Bi4O4TeS (space group Cmmm) by r²SCAN -> mean Te–neighbor distance (20 nearest neighbors) 3.595 Å